compound & symmetry & method & remark & minimum optical phonon frequency ω_min at the Γ point (imaginary modes negative) [cm^-1] \\
\hline
La4InGaN2 & P-6m2 & DFT (r2SCAN) & - & 26.35 \\
AuNi4 & Immm & MACE-MPA-0 (machine-learned potential) & - & 95.38 \\
CdPb3Se2Te2 & R3m & PET-MAD-S 1.6 (machine-learned potential) & - & 34.37 \\
CrLi2O4Sr & I-42m & SevenNet-l3i5 (machine-learned potential) & - & 149.9 \\
Ag2CoCuSn2 & Immm & SevenNet-l3i5 (machine-learned potential) & not the ground state & 53.08 \\
La2CoIn8 & P4/mmm & SevenNet-l3i5 (machine-learned potential) & - & 32.52 \\
Ti5NbAl2C4 & P3m1 & PET-OMAD-S (machine-learned potential) & - & 72.18 \\
LaMnNP & P4/nmm & MACE-MPA-0 (machine-learned potential) & - & 96.33 \\
Pt4Se8TaTe2 & P3m1 & rVV10 & - & 16.16 \\
AgGeLiTe4Zn & I-4 & PET-OMAD-S (machine-learned potential) & - & 47.62 \\
Cd5Cu & P4/mmm & MACE-MPA-0 (machine-learned potential) & - & 16.89 \\
Al3Ir8Mg4Si & Pm-3m & SevenNet-l3i5 (machine-learned potential) & - & 83.37 \\